r²SCAN run on Rb2Au2Zn (Cmcm) finished: enthalpy of formation = -0.25 eV per atom
r²SCAN+D4 run on AlTeI7 (P-1) finished: enthalpy of formation = -0.41 eV per atom
r²SCAN run on Lu2MgBi3 (P63/mcm) finished: enthalpy of formation = -0.61 eV per atom
r²SCAN+U run on tetragonal AsO₅V (P4/n) finished: enthalpy of formation = -1.82 eV per atom
r²SCAN run on rhombohedral NaLaTe₂ (sodium lanthanum telluride) (R-3m) finished: enthalpy of formation = -1.67 eV per atom
r²SCAN+U run on ilmenite AgO₃Sb finished: enthalpy of formation = -1.22 eV per atom
rev-vdW-DF2 run on Ge2H3I2Cl (P1) finished: enthalpy of formation = -0.20 eV per atom
r²SCAN+U run on monoclinic BaCrF₄ (barium chromium fluoride) (C2/m) finished: enthalpy of formation = -3.36 eV per atom
r²SCAN run on triclinic KMoSe₂ (potassium molybdenum selenide) (P-1) finished: enthalpy of formation = -0.80 eV per atom
r²SCAN+rVV10 run on rhombohedral NdSn₄Sb₅ (neodymium tin antimonide) (R-3m) finished: enthalpy of formation = -0.22 eV per atom
GGA-PBEsol run on orthorhombic MgNiSi₂ (magnesium nickel silicide) (Cmcm) finished: enthalpy of formation = -0.36 eV per atom
r²SCANh run on monoclinic Li₅ReO₆ (lithium rhenium oxide) (C2/m) finished: enthalpy of formation = -2.13 eV per atom
r²SCAN run on orthorhombic intermetallic EuPdTl₂ (Cmcm) finished: enthalpy of formation = -0.50 eV per atom
r²SCAN run on KAs (P212121) finished: enthalpy of formation = -0.59 eV per atom [observed: formation enthalpy = -0.5332 eV/atom (298 K)]
r²SCAN run on Mn3Ni8Cu2Ga3 (P4/mmm) finished: enthalpy of formation = -0.29 eV per atom
HSE run on tetragonal InTe finished: enthalpy of formation = -0.38 eV per atom [observed: formation enthalpy = -17.2 kcal/mol, or -0.373 eV/atom (298 K)]
HSE run on orthorhombic LiLu₂NbO₆ (lithium lutetium niobium oxide) (Pmn2₁) finished: enthalpy of formation = -3.18 eV per atom
r²SCAN run on SrRhSi (P213) finished: enthalpy of formation = -0.78 eV per atom
GGA-PBE run on orthorhombic NbVB (niobium vanadium boride) (Fmmm) finished: enthalpy of formation = -0.42 eV per atom
r²SCAN+U+rVV10 run on Mn4NCl5 (R3) finished: enthalpy of formation = -1.27 eV per atom
r²SCAN+U run on triclinic K₅Mo₁₁O₃₁ (potassium molybdenum oxide) (P1) finished: enthalpy of formation = -2.03 eV per atom
r²SCAN run on tetragonal LiNi₂Si₂ (lithium nickel silicide) (I4/mmm) finished: enthalpy of formation = -0.39 eV per atom
GGA-PBE run on hexagonal Os₅ZnB₄ (osmium zinc boride) (P-6m2) finished: enthalpy of formation = -0.13 eV per atom
r²SCAN run on Cs2AuSb (Cmcm) finished: enthalpy of formation = -0.64 eV per atom
r²SCAN+U run on monoclinic FFe₄O₉PSi (C2) finished: enthalpy of formation = -2.21 eV per atom
r²SCAN run on GdIr4B (P6/mmm) finished: enthalpy of formation = -0.52 eV per atom
r²SCAN run on NaLaMg4P4 (P2/c) finished: enthalpy of formation = -1.03 eV per atom
r²SCAN run on Ca2HgO3 (Amm2) finished: enthalpy of formation = -2.31 eV per atom
r²SCAN+rVV10 run on CdAlSbTe (R3m) finished: enthalpy of formation = -0.36 eV per atom
r²SCAN run on orthorhombic NiOsO₄ (nickel osmium oxide) (Cmcm) finished: enthalpy of formation = -0.99 eV per atom
r²SCAN+U run on monoclinic BiMn₇O₁₂ (bismuth manganese oxide) (Cm) finished: enthalpy of formation = -1.92 eV per atom
r²SCAN run on monoclinic As₂SbSr (C2/m) finished: enthalpy of formation = -0.69 eV per atom